Calculated properties

TiAlN<sub>2</sub> (titanium aluminum nitride) (I4<sub>1</sub>/amd, No. 141), vacancy-mediated migration of gold, atomically ordered alloy, impurity substituting for nitrogen and paired with a vacant nitrogen site
functional: r2SCAN
Bader charge of Au (at the transition state): -1.21 e
magnetic moment of Au (at the transition state): 0.0 μB
relaxation volume (at the transition state): 22.1 Å³
shortest Au-Al distance (at the transition state): 2.31 Å
shortest Au-Ti distance (at the transition state): 2.40 Å
shortest Au-N distance (at the transition state): 2.68 Å

gas-phase reaction CoCl2(NH2Me) → CoCl2 + MeNH2
functional: a collision-limit estimate on PBE0-D3(BJ)
remark: not checked against measurements
log10 of an upper bound on the high-pressure rate constant in s⁻¹ (200 °C): 3.6
log10 of an upper bound on the high-pressure rate constant in s⁻¹ (300 °C): 5.9
log10 of an upper bound on the high-pressure rate constant in s⁻¹ (400 °C): 7.5

the reaction CHCC* → CH* + C2* on Co(0001)
functional: RPBE//rev-vdW-DF2
activation barrier from the adsorbed reactant: 1.09 eV

dissociative electron capture by gaseous TiCl<sub>4</sub>(NH<sub>3</sub>) to form the TiCl<sub>4</sub>⁻ anion and neutral NH<sub>3</sub>
functional: ωB97M-V//ωB97X-D3(BJ)
remark: not checked against measurements
thermochemical threshold energy at 0 K: -2.45 eV

aqueous cleavage of the Al-N bond of Al(OH)2(H2O)-NHAl(OH)2(H2O) (a cluster model of AlN) by H2O2 (keeping its O-O bond), microsolvated by 3 extra waters, 1 mol/L etchant, metal binds the entering ligand first
functional: PBE0-D3(BJ)/SMD//B3LYP-D4
remark: this method missed its lab check; the metal has fewer neighbors than in many solids, so may react far more easily than its film; the metal may hold too few waters; ωB97M-V's barriers on metals are below measured ones; forms with a further bridge, which can be much lower, were left out
Gibbs energy barrier at 25 °C (largest rise from the reactants or any minimum reached first): 66.2 kJ/mol
log10 of the Eyring rate per bond in s⁻¹ (25 °C, 1 mol/L of etchant): 1.2

H-passivated Si<sub>0.5</sub>Ge<sub>0.5</sub>(100)-2×1 (one H on every dimer atom) after an uptake of 1.6 HF/nm², recoil ejection of F from the surface, F bonded to 1 surface Si atom and 0.23 Å lower than the highest atom, initial velocity along the outward normal, 1.22 nm² supercell, T = 0 K
functional: r²SCAN+rVV10 on r²SCAN geometries
remark: not checked against measurements
frozen-atom removal energy (to take neutral F far away with every atom frozen): 6.33 eV

gas-phase dissociative electron attachment e⁻ + GeMe(OMe) → GeMe + OCH3⁻
functional: ωB97M-V//ωB97X-D3(BJ)
remark: not checked against measurements
thermochemical threshold energy at 0 K: 2.35 eV

CH<sub>3</sub>N* → CH<sub>2</sub>N* + H* on Al/Ni-terminated NiAl(110)
functional: harmonic transition-state theory on optB88-vdW//rev-vdW-DF2
remark: the same calculation in rev-vdW-DF2 missed its lab check on barriers
log10 of the forward rate constant in s⁻¹ (200 °C): 2.9
log10 of the forward rate constant in s⁻¹ (300 °C): 4.6
log10 of the forward rate constant in s⁻¹ (400 °C): 5.9
log10 of the backward rate constant in s⁻¹ (300 °C, per site at unit coverages): 7.8

amorphous form of InGaZnO<sub>4</sub>, O atom (of those within 4 Å) whose 1s level changes most at an O vacancy (charge +2)
functional: HSE06 on r²SCAN geometries
remark: such values missed their lab check; a learned potential made the glass; some sites include a lasting rearrangement of the glass
size of the quadrupole coupling C_Q of ¹⁷O (mean over 64 sites): 3.84 MHz
size of the quadrupole coupling C_Q of ¹⁷O (lowest of 64 sites): 1.01 MHz
size of the quadrupole coupling C_Q of ¹⁷O (highest of 64 sites): 7.15 MHz
scatter (1σ) of the size of the quadrupole coupling C_Q of ¹⁷O (over 64 sites): 1.47 MHz
size of the quadrupole coupling C_Q of ¹⁷O (mean over the 3 sites where it's bonded to 2 Ga and 2 Zn): 3.32 MHz
size of the quadrupole coupling C_Q of ¹⁷O (mean over the 4 sites where it's bonded to 2 In and 1 Ga): 4.93 MHz

Nb(110) with 0.8 F/nm² on the terrace, etch step *NbF + *F → NbF2(g) (the Nb is an adatom, and takes F from the terrace), cell area 1.23 nm²
functional: RPBE//r²SCAN+rVV10
remark: not checked against measurements; a higher saddle may lie on the way
activation barrier: 0.37 eV
reverse barrier (from the adsorbed products): 0.87 eV

clean Ge(100)-p(2×2) with buckled dimers, C atom (in C2H6In; bonded to 3 H and In; one of 2 alike) of reacted InMe3 (split into C2H6In (on Ge) and CH3 (on Ge)), areal coverage of 0.78 per square nanometer
functional: r²SCAN+rVV10
remark: other products may be lower
bond length C-H: 1.09 Å
bond length C-In: 2.17 Å
height above the adsorbate-free surface's top heavy atom: 2.6 Å

amorphous form of In<sub>2</sub>O<sub>3</sub>, O atom (bonded to 4 In at 2.15 to 2.26 Å), quenched sample no. 2, free of defects
functional: LAK on r²SCAN geometries
remark: such values missed their lab check; a learned potential made the glass
quadrupole coupling C_Q of ¹⁷O: -2.41 MHz

gaseous ZrCl4(C2H4), name: tetrachloro(ethylene)zirconium
functional: ωB97M-V//ωB97X-D3(BJ)
remark: not checked against measurements
vertical ionization energy: 10.83 eV
vertical electron affinity: 1.20 eV
adiabatic electron affinity: 2.06 eV
anion vertical detachment energy: 3.30 eV

Rh (Fm-3m), in biaxial tension in (110), equal strains in the plane, free along its normal
functional: r2SCAN
remark: run without spin, though a magnetic state lies lower at the highest stress; past the first instability in r2SCAN
strain energy (at 10% biaxial strain): 371.2 meV/atom
strain energy (at 12% biaxial strain): 499.9 meV/atom
strain energy (at 14% biaxial strain): 634.9 meV/atom
strain energy (at 16% biaxial strain): 771.6 meV/atom
strain energy (at 18% biaxial strain): 905.3 meV/atom

gas-phase dissociative electron attachment e⁻ + GeHEt → GeH + C2H5⁻
functional: B2GP-PLYP-D3(BJ)//ωB97X-D3(BJ)
remark: not checked against measurements
thermochemical threshold energy at 0 K: 2.85 eV

gaseous In(NHMe), name: (methylamido)indium
functional: PBE0-D3(BJ)//ωB97X-D3(BJ)
remark: not checked against measurements; more diffuse functions might bind the anion more
adiabatic electron affinity: 0.18 eV
anion vertical detachment energy: 0.17 eV